Simulation summary

According to DFT (r2SCAN), the (100) surface of Cu3VS4 [P-43m] has a surface energy of 0.6 J/m2.
According to DFT (r2SCAN), a (101̄0)-oriented surface of strontium chromium selenide (Sr₃CrSe₅) [P6₃/mcm] has a surface energy of 0.5 J/m2.
According to r²SCAN+U, a (112̄)-oriented surface of double perovskite La₂MgMnO₆ has a surface energy of 1.4 J/m2.
At the DFT (r2SCAN) level, a (010)-oriented surface of ordered Mg₀.₇₅Zn₀.₂₅Se [Pmn2₁] shows a surface energy of 0.4 J/m2.
At the r²SCAN+rVV10 level, a (100)-oriented surface of gallium sulfide (Ga₄S) [I4/m] (remark: perhaps lowered by a distortion) shows a surface energy of 0.1 J/m2.
At the DFT (r2SCAN) level, a (100)-oriented surface of Cu₂ZnSiSe₂S₂ [C2] (remark: may be polar) shows a surface energy of 1.1 J/m2.
According to r²SCAN+rVV10, the (110) surface of AgCuMgSiTe4 [I-4] (remark: perhaps lowered by a distortion) has a surface energy of 0.6 J/m2.
At the DFT (r2SCAN) level, a (231)-oriented surface of Co₄Zn intermetallic [I4/m] shows a surface energy of 2.2 J/m2.
According to r²SCAN+rVV10, a (102)-oriented surface of potassium gallium antimonide (KGaSb₄) [Pnma] (remark: perhaps lowered by a distortion) has a surface energy of 0.6 J/m2.
At the DFT (r2SCAN) level, a (010)-oriented surface of rubidium lead platinum oxide (Rb₂Pb₂Pt₂O₇) [P1̄] shows a surface energy of 0.3 J/m2.
According to DFT (r2SCAN), the (100) surface of BaAg2F4 [Pnma] has a surface energy of 0.5 J/m2.
According to DFT (r2SCAN), a (010)-oriented surface of platinum tin sulfide (PtSnS) [Pca2₁] has a surface energy of 0.6 J/m2.
At the DFT (r2SCAN) level, the (213) surface of NiZnAl4 [I41/amd] (no spin) shows a surface energy of 1.4 J/m2.
According to DFT (r2SCAN), a (110)-oriented surface of AgCuZnGeTe₄ [I4̄] (remark: may be polar) has a surface energy of 0.4 J/m2.
According to DFT-PBEsol, a (102)-oriented surface of scandium cobalt germanide (ScCoGe) [Pnma] (spin-unpolarized) has a surface energy of 1.9 J/m2.
According to DFT (r2SCAN), a (011)-oriented surface of ordered NiSn₀.₂₅Ge₀.₇₅ [Imm2] (spin-unpolarized) has a surface energy of 1.1 J/m2.
At the DFT (r2SCAN) level, a (311)-oriented surface of fcc Y [Fm3̄m] shows a surface energy of 1.1 J/m2.
At the DFT (r2SCAN) level, a (110)-oriented surface of ordered AuGaTe₁.₅Se₀.₅ [C2] shows a surface energy of 0.2 J/m2.
At the r²SCAN+U level, a (100)-oriented surface of mercury chromium oxide (HgCr₂O₄) [Fd3̄m] (remark: may be polar) shows a surface energy of 1.3 J/m2.
According to DFT (r2SCAN), the (20-1) surface of Y5HfN5 [C2/m] has a surface energy of 1.1 J/m2.
According to DFT (r2SCAN), a (210)-oriented surface of A15 Mo₃Pt [Pm3̄n] has a surface energy of 2.9 J/m2.
At the DFT (r2SCAN) level, a (010)-oriented surface of magnesium vanadium nitride (Mg₂VN₃) [Cmc2₁] shows a surface energy of 1.7 J/m2.
At the DFT (r2SCAN) level, a (0001)-oriented surface of Ti₂CH [R3̄m] shows a surface energy of 1.4 J/m2.
At the DFT (r2SCAN) level, the (110) surface of high-temperature clinoenstatite (MgSiO3) [C2/c] shows a surface energy of 1.1 J/m2.